Calculated properties

Q: What does GFN1-xTB (tight binding) give for ordered W0.5Mo0.5S2 in P-6m2, No. 187 ([11-20] axis strained uniaxially by +3%) (remark: doubtful: it relaxed to a cell whose proportions differ from the given one's by over 8%)?
A: The energy relative to the unstrained cell is 7.398 meV/atom and the uniaxial stress, positive in tension is 4.423 GPa.

Task: estimate the PET-OMAD-S (machine-learned potential) result for δ-MoN in P63mc, No. 186 (biaxially strained by -1.5% in the (0001) plane).
Answer: energy relative to the unstrained cell 7.596 meV/atom and mean in-plane stress, positive in tension -8.474 GPa

Q: What does PET-MAD-S 1.6+D3(BJ) (machine-learned potential) give for ordered MoS1.5Se0.5 in P3m1, No. 156 ([11-20] axis strained by +3.6%, remaining dimensions unchanged)?
A: The energy relative to the unstrained cell is 14.34 meV/atom and the uniaxial stress, positive in tension is 6.708 GPa.

Task: estimate the PET-OMat-S (machine-learned potential) result for Ta2O5 in C2/m (-1% biaxial strain in the (100) plane).
Answer: energy relative to the unstrained cell 1.328 meV/atom and mean in-plane stress, positive in tension -1.210 GPa

Q: What does PET-OMAD-S (machine-learned potential) give for Zn5MgO6 in P3m1, No. 156 (+3% equibiaxial strain in (10-10), other strain components zero)?
A: The energy relative to the unstrained cell is 19.15 meV/atom and the mean in-plane stress, positive in tension is 8.157 GPa.

Task: estimate the Buckingham (force field) result for anatase (TiO2) (under +1.5% shear between [110] and [001]) (remark: doubtful: the cell isn't fully relaxed).
Answer: energy relative to the unstrained cell 0.229 meV/atom and shear stress 0.200 GPa

Q: What does SevenNet-0 (machine-learned potential) give for Al4W in I4/m, No. 87 (biaxially strained by -2.4% in the (100) plane)?
A: The energy relative to the unstrained cell is 4.588 meV/atom and the mean in-plane stress, positive in tension is -2.070 GPa.

Q: What does PET-OMat-S (machine-learned potential) give for MgCd3Zn3Se7 in R3m (+3% biaxial strain in the (0001) plane)?
A: The energy relative to the unstrained cell is 12.84 meV/atom and the mean in-plane stress, positive in tension is 2.439 GPa.

Q: What does PBEsol give for cubic Ag2O in Pn-3m (+0.8% biaxial strain in the (001) plane)?
A: The energy relative to the unstrained cell is 0.013 meV/atom and the mean in-plane stress, positive in tension is 0.033 GPa.

Q: What does PET-OMat-S (machine-learned potential) give for AlGaInSb3 in Imm2, No. 44 (under +1.5% shear between [010] and [100])?
A: The energy relative to the unstrained cell is 0.391 meV/atom and the shear stress is 0.249 GPa.

Task: estimate the MEAM (force field) result for MnFe2Co in Cmmm (+4.5% biaxial strain in the (100) plane).
Answer: energy relative to the unstrained cell 23.46 meV/atom and mean in-plane stress, positive in tension 7.073 GPa

Q: What does CHGNet 0.3.0 (machine-learned potential) give for a nanosheet of ReMo2S5Se (in-plane ε_xx = ε_yy = +1.6%)?
A: The energy relative to the unstrained cell is 5.797 meV/atom and the mean in-plane stress, positive in tension is 1.826 N/m.

Task: estimate the PET-OMat-S (machine-learned potential) result for orthorhombic MgGeN2 in Pna21 (+3% biaxial strain in the (001) plane, other dimensions held).
Answer: energy relative to the unstrained cell 22.75 meV/atom and mean in-plane stress, positive in tension 9.392 GPa

Q: What does SevenNet-0 (machine-learned potential) give for Fe6Co2PtNi3 in Pm (+1.2% biaxial strain in the (001) plane)?
A: The energy relative to the unstrained cell is 1.542 meV/atom and the mean in-plane stress, positive in tension is 1.719 GPa.

Q: What does PBEsol give for ZnMg2O3 in P-3m1, No. 164 ([0001] axis strained uniaxially by -1%)?
A: The energy relative to the unstrained cell is 0.934 meV/atom and the uniaxial stress, positive in tension is -2.928 GPa.

Q: What does PET-OMat-S+D3(BJ) (machine-learned potential) give for HfTi2VO8 in Pm (+0.8% uniaxial strain along [100])?
A: The energy relative to the unstrained cell is 0.340 meV/atom and the uniaxial stress, positive in tension is 1.217 GPa.

Task: estimate the PBE+D3 result for SnSrO3 in R-3, No. 148 ([0001] axis strained by -3%, remaining dimensions unchanged).
Answer: energy relative to the unstrained cell 6.268 meV/atom and uniaxial stress, positive in tension -4.399 GPa

Task: estimate the PBEsol result for LaRh3Ga2 in P6/mmm (+1% biaxial strain in the (0001) plane) (remark: doubtful).
Answer: energy relative to the unstrained cell 2.023 meV/atom

Q: What does MEAM (force field) give for Co2Fe in C2/m, No. 12 ([001] axis strained uniaxially by +1.5%)?
A: The energy relative to the unstrained cell is 2.334 meV/atom and the uniaxial stress, positive in tension is 3.932 GPa.

Task: estimate the r2SCAN result for fluorite-type SrF2 (biaxially strained by -0.5% in the (110) plane).
Answer: energy relative to the unstrained cell 0.325 meV/atom and mean in-plane stress, positive in tension -0.652 GPa

Q: What does PET-OMAD-S (machine-learned potential) give for AlInCO in P3m1, No. 156 (biaxially strained by -1.2% in the (0001) plane)?
A: The energy relative to the unstrained cell is 3.068 meV/atom and the mean in-plane stress, positive in tension is -3.071 GPa.

Q: What does revPBE+D3(BJ) give for SrSbSe2F in P4/nmm, No. 129 (biaxially strained by -1.2% in the (001) plane)?
A: The energy relative to the unstrained cell is 2.629 meV/atom and the mean in-plane stress, positive in tension is -1.517 GPa.

Q: What does PET-OMat-S (machine-learned potential) give for Ta2ZrN3 in C2/m, No. 12 ([001] axis strained uniaxially by -0.75%)?
A: The energy relative to the unstrained cell is 0.329 meV/atom and the uniaxial stress, positive in tension is -1.284 GPa.

Q: What does PET-OMAD-S+D3(BJ) (machine-learned potential) give for PbCsBr2I in Amm2, No. 38 ([100] axis strained uniaxially by +3%)?
A: The energy relative to the unstrained cell is 4.448 meV/atom and the uniaxial stress, positive in tension is 1.132 GPa.

Q: What does SevenNet-l3i5 (machine-learned potential) give for Co7Fe in P4/mmm, No. 123 (under +1.12% shear between [110] and [001])?
A: The energy relative to the unstrained cell is 0.716 meV/atom and the shear stress is 1.870 GPa.

Q: What does rigid-ion Morse (force field) give for ordered Ge0.25Si0.75O2 in C2, No. 5 ([010] axis strained uniaxially by -1.2%)?
A: The energy relative to the unstrained cell is 0.248 meV/atom and the uniaxial stress, positive in tension is -0.484 GPa.

Task: estimate the PET-OMat-S (machine-learned potential) result for Fe2Pt3Pd3 in P4mm (+2.4% biaxial strain in the (001) plane).
Answer: energy relative to the unstrained cell 10.06 meV/atom and mean in-plane stress, positive in tension 4.333 GPa

Task: estimate the r2SCAN+rVV10 result for In2S3 in R-3m, No. 166 (biaxially strained by +1.5% in the (0001) plane).
Answer: energy relative to the unstrained cell 4.620 meV/atom and mean in-plane stress, positive in tension 2.208 GPa

Task: estimate the PET-MAD-S 1.6 (machine-learned potential) result for GaAlO3 in Cm (-1% uniaxial strain along [001]).
Answer: energy relative to the unstrained cell 0.946 meV/atom and uniaxial stress, positive in tension -2.935 GPa

Task: estimate the PBEsol result for In4As3Sb in Cm (+1% biaxial strain in the (001) plane).
Answer: energy relative to the unstrained cell 1.470 meV/atom and mean in-plane stress, positive in tension 0.785 GPa

Task: estimate the MACE-MPA-0 (machine-learned potential) result for TiSi3O8 in P3m1, No. 156 ([1-100] axis strained by +2.4%, remaining dimensions unchanged).
Answer: energy relative to the unstrained cell 5.407 meV/atom and uniaxial stress, positive in tension 4.773 GPa

Task: estimate the PBEsol result for 4H diamond (C) in P63/mmc, No. 194 ([0001] axis strained uniaxially by +1.6%).
Answer: energy relative to the unstrained cell 5.411 meV/atom and uniaxial stress, positive in tension 19.32 GPa